DFT results

Crystal	Symmetry	System	Theory	Result	experiment
cubic ZrSi (zirconium monosilicide)	F-43m	-	WC	energy of formation 0.47 eV per atom	ZrSi (phase not stated): formation enthalpy -147.8 kJ/mol
trigonal tantalum vanadium gallium carbide TaV₃Ga₂C₂	P3m1	-	HISS	computed band gap 0.00 eV	-
tetragonal NbSiAs	P4/nmm	(110) in-plane biaxial strain of -3%, no out-of-plane cell relaxation	r2SCAN meta-GGA	density of states within about 0.2 eV of the Fermi level 0.170 states/eV per atom; Drude plasma energy (mean over directions) 2.494 eV; resistivity times mean free path, ρλ (mean over directions) 39.47 10⁻¹⁶ Ω m²; energy relative to the unstrained cell 42.01 meV/atom; mean in-plane stress, positive in tension -15.03 GPa	-
Ba2Ag2S2Se	C2/m	-	DFT-LDA	hole mass (harmonic mean over directions) 0.675 m_e	-